Simulation summary

crystal  symmetry  functional  result  experiment
Hg3In3As4Se2  P-4m2  DFT-PBE  density 6.50 g/cm³; energy above competing phases 74 meV/atom; cohesive energy 2.19 eV/atom; states at Fermi level 0.27 per eV per atom  -
norbergite-type Al3BO6  -  DFT-r2SCAN  density 3.77 g/cm³; energy above competing phases 14 meV/atom; cohesive energy 6.53 eV/atom  -
layered double perovskite BaLaCo2O6  -  r2SCAN+U  density 6.80 g/cm³; energy above competing phases 69 meV/atom; states at Fermi level 0.16 per eV per atom  -
B19 AuCd  -  DFT-PBE  density 13.23 g/cm³; energy above competing phases -1 meV/atom; cohesive energy 2.08 eV/atom; states at Fermi level 0.27 per eV per atom  AuCd (trigonal, P31m): density 14.02 g/cm³ (298 K, X-ray density, X-ray diffraction)
tetragonal GdCoIn5 intermetallic  P4/mmm, #123  DFT-r2SCAN  density 8.45 g/cm³; energy above competing phases 2 meV/atom; cohesive energy 3.27 eV/atom; states at Fermi level 0.33 per eV per atom  -
hexagonal TbTh2Al6 intermetallic  P6/mmm, #191  DFT-r2SCAN  density 6.29 g/cm³; states at Fermi level 0.455 per eV per atom  -
cubic yttrium rhodium antimonide YRhSb  F-43m, #216  DFT-r2SCAN  density 7.52 g/cm³; cohesive energy 5.09 eV/atom; states at Fermi level 0.964 per eV per atom  -
monoclinic potassium palladium fluoride K2PdF4  C2/m, #12  r2SCAN+rVV10  density 3.72 g/cm³; energy above competing phases -27 meV/atom; cohesive energy 3.81 eV/atom  -
rhombohedral strontium magnesium rhenium oxide Sr4MgRe2O12  R-3, #148  DFT-r2SCAN  density 6.25 g/cm³; energy above competing phases 34 meV/atom  -
orthorhombic Sc2Ni2Pb intermetallic  Cmmm, #65  DFT-r2SCAN  density 7.68 g/cm³; energy above competing phases 6 meV/atom; cohesive energy 4.53 eV/atom; states at Fermi level 0.62 per eV per atom  -
monoclinic silver magnesium indium telluride AgMg2InTe4  Pc, #7  DFT-r2SCAN  density 4.77 g/cm³; energy above competing phases 13 meV/atom; cohesive energy 2.93 eV/atom  -
orthorhombic RbGeI3  P2_12_12_1, #19  r2SCAN+rVV10  density 4.40 g/cm³; energy above competing phases 13 meV/atom; cohesive energy 2.73 eV/atom  -
rhombohedral lithium thorium telluride LiTh2Te3  R3m, #160  r2SCAN+rVV10  density 7.40 g/cm³; cohesive energy 4.89 eV/atom; states at Fermi level 0.426 per eV per atom  -
tetragonal strontium iridium silicide SrIr2Si2  I4/mmm, #139  DFT-r2SCAN  density 9.84 g/cm³; energy above competing phases -122 meV/atom; cohesive energy 6.03 eV/atom; states at Fermi level 0.24 per eV per atom  -
KCaP  P4/nmm  r2SCAN+rVV10  density 1.98 g/cm³; energy above competing phases -60 meV/atom; cohesive energy 3.20 eV/atom  -
rhombohedral KAc4AsTe4  R-3m, #166  DFT-r2SCAN  density 6.67 g/cm³; energy above competing phases 12 meV/atom; cohesive energy 4.48 eV/atom; states at Fermi level 0.33 per eV per atom  -
trigonal LaThSiI  P3m1, #156  DFT-r2SCAN  density 6.82 g/cm³; energy above competing phases 188 meV/atom; cohesive energy 4.90 eV/atom; states at Fermi level 0.34 per eV per atom  -
cubic lithium calcium hydride LiCaH3  Pm-3m, #221  DFT-r2SCAN  density 1.77 g/cm³; cohesive energy 2.69 eV/atom  -
rhombohedral Zr2InCBi  R3m, #160  DFT-r2SCAN  density 8.26 g/cm³; energy above competing phases 73 meV/atom; cohesive energy 5.34 eV/atom; states at Fermi level 0.38 per eV per atom  -
rhombohedral BaCO3  R3m, #160  DFT-r2SCAN  density 4.38 g/cm³; energy above competing phases 21 meV/atom; cohesive energy 6.06 eV/atom  BaCO3 (witherite, Pnma): density 4.31 g/cm³
double perovskite Ca3TeO6  -  DFT-PBEsol  density 4.43 g/cm³  -
monoclinic potassium copper sulfide KCu3S2  C2/m, #12  DFT-r2SCAN  density 4.58 g/cm³; energy above competing phases 23 meV/atom; cohesive energy 3.65 eV/atom  density 4.46 g/cm³ (CsAg3S2 type, X-ray density, X-ray diffraction)
orthorhombic gadolinium cobalt germanide GdCoGe  Pnma, #62  DFT-r2SCAN  density 8.88 g/cm³; energy above competing phases 42 meV/atom; cohesive energy 4.78 eV/atom; states at Fermi level 0.71 per eV per atom  -
hexagonal potassium silver thorium chloride KAgThCl6  P-6, #174  r2SCAN+rVV10  density 4.46 g/cm³; cohesive energy 4.14 eV/atom  -